First-principles data

Li₂Fe₃Ni₉Si₄P₃ (P6̄) by r2SCAN -> net moment 0.00 μB per atom
Sr2Zr2TeSe5 (P21/m) by r2SCAN+D3 -> net moment 0.00 μB per atom
CsNiO₂ (I4̄2d) by r2SCAN -> net moment 0.00 μB per atom
CuGaSi₂P₄ (I4̄) by r2SCAN+rVV10 -> net moment 0.00 μB per atom